DFT results

- Cs₃Au₂I [P4/mmm]: DFT (PBEsol) directional harmonic mean hole mass ⟨1/mh*⟩⁻¹ 0.310 m0, Voigt–Reuss–Hill shear modulus 8.23 GPa, Young's modulus (Voigt–Reuss–Hill average) 20.61 GPa, elastic constant C11 24.49 GPa, elastic constant C12 8.86 GPa